DFT results

When NiSeO4 in Cmcm is calculated with r2SCAN+U, the ΔE to next VB (same spin) is 0.16 eV. We ran r2SCAN+rVV10 on C12H12CoN8O2 in P21/c and found that its ΔE to next VB (same spin) is 0.07 eV.